compound & space group & case & functional & remark & electron band mass [m_0] \\
\hline
tetragonal Al3 B2 N4 P1 & I-4m2 & - & PBEsol & - & 0.39 \\
rhombohedral Cu3 K2 P2 Rb1 & R-3m & uniaxially strained by +2.25% along [11-20] & LDA & doubtful & 0.42 \\
CaIrO3-type alumina & Cmcm & external pressure of 3 GPa & GLLB-SC & - & 0.42 \\
hexagonal Ba2 Cl6 Sr1 & P-62m & at the lattice parameters of Ba$_{2}$SrBr$_{6}$ & r2SCAN & - & 0.60 \\
rhombohedral Be1 S1 Te3 Zn3 & R3m & - & PBEsol & - & 0.24 \\
triclinic C$_{12}$H$_{10}$Cl$_{2}$HgN$_{2}$O$_{4}$ & P-1 & external pressure of 2 GPa & rVV10 & - & 3.30 \\
CsRbO2 & C2 & C2 order with 62% unlike pairs & LDA & - & 0.88 \\
YbIn2O4 & C2/m & - & r2SCAN & - & 0.26 \\
Ga5N3As2 & C2 & - & r2SCAN+D3(BJ)-ATM+SOC & - & 0.09 \\
Rb2MgCdF6 & Fm-3m & -1% biaxial strain in the (001) plane & HLE16 & - & 0.81 \\
triclinic Hf1 Pt1 Se4 & P1 & - & rev-vdW-DF2 & - & 0.67 \\
triclinic C$_{18}$H$_{4}$I$_{4}$N$_{4}$S$_{4}$ & P-1 & - & MS1 & doubtful & 1.89 \\
monoclinic Ba1 Ge1 Na2 S1 Se3 & Cm & +2% (001) biaxial strain, out-of-plane dimension fixed & PBEsol & - & 0.47 \\
monoclinic C$_{2}$H$_{2}$N$_{6}$O$_{4}$ & P2$_{1}$/c & external pressure of 4 GPa & PBEsol+D3(BJ) & doubtful & 5.42 \\
monoclinic C$_{6}$H$_{18}$SSi$_{2}$ & C2/c & external pressure of 2 GPa & r2SCAN+D3(BJ) & - & 0.56 \\
NaAg2AlBr6 & Fm-3m & - & MS-B86bl & - & 0.37 \\